First-principles data

We ran HSE06 on Sn₂Zn₄CdMg₅ (I4/mmm, No. 139) (+2.4% biaxial strain in the (001) plane) and found that its DOS within ~0.4 eV of EF is 0.317 states/eV per atom.